DFT results

ErBi2O4Cl (P4/mmm, tetragonal), O on the Cl site (OCl), in the growth limit that most favours this defect | r2SCAN with HSE06 band edges | defect formation energy at mid-gap 1.35 eV
Na2Zn2O3 (P2_1/c, monoclinic), (010) slab, outermost layer Na, subsurface Zn, from the bulk band edges | r²SCAN | E_vac − E_CBM 2.40 eV
SrAs2O6 (P-31m, trigonal), As interstitial (As_i) | r2SCAN with HSE06 band edges | free-to-bound emission linewidth at 300 K (hole capture in charge state +2) 0.80 eV
RbVO(PO4) (P212121), (100) surface, ending in O over 2 O, from the bulk band edges | r2SCAN+U | E_vac − E_CBM 3.21 eV
MgCd2ZnSe4 (I-4, tetragonal), missing Mg atom (VMg) | HSE06 (remark: further charges may be stable) | E(2+/0) - E_VBM 0.59 eV | E_CBM - E(2+/0) 1.63 eV | E(0/2-) - E_VBM 1.00 eV | E_CBM - E(0/2-) 1.23 eV
Ni0.062Zr0.938O2 (P2_1/c, monoclinic), randomly substituted solid solution | r²SCAN | average first-neighbour Zr–O interatomic distance 2.16 angstrom | average first-neighbour Ni–O interatomic distance 2.09 angstrom
Sr2CuGaO3S (P4/nmm, tetragonal), Si at the Ga position (SiGa), in the growth limit that most favours this defect | r2SCAN with HSE06 band edges | defect formation energy at mid-gap 2.48 eV
zinc-blende ZnSe (F-43m), Zn vacancy | HSE06 | defect magnetic moment μ in the q = 0 state 0 μB | defect magnetic moment μ in the q = -1 state 1 μB | defect magnetic moment μ in the q = -2 state 0 μB
rhombohedral perovskite LaNiO3, (0001) slab, outermost layer Ni, subsurface LaO3 and, on the other side, outermost layer LaO3, subsurface Ni | r²SCAN | average surface energy 1.70 J/m² | mean tensile surface stress averaged over in-plane directions -0.1 N/m
PbGaO(BO3) (Pnma, orthorhombic), (101) slab, outermost layer O, subsurface B, Pb, 2 O, Pb and O | r²SCAN | occupied surface-state energy referenced to the valence band top 1.70 eV | mean tensile surface stress (τ11 + τ22)/2 0.5 N/m
BaSrLaBiO6 (P-1, triclinic), (1-12) slab, outermost layer 2 O, subsurface O | r²SCAN | surface energy 0.92 J/m²
ZrCoBi (F-43m, cubic), Te at the Bi position (TeBi) | r2SCAN with HSE06 band edges (remark: further charges may be stable) | E(1+/0) - E_VBM 1.29 eV | donor ionization energy (1+/0) 0.03 eV